- Ni in place of Si at the coincident-lattice interface between the Si-terminated (111) face of NiSi2 and the N-terminated (111) face of TiN, substituting on the most compressed Si site, one antisite atom per 0.88 nm², matched at 7:12 surface cells, rotated by 10.9°, TiN strained by -2.8% and -2.8%: r2SCAN (remark: not checked against measurements; an idealized interface, with no sites tried inside the TiN) solute binding energy relative to a substitutional site in bulk NiSi2, negative if bound 1.75 eV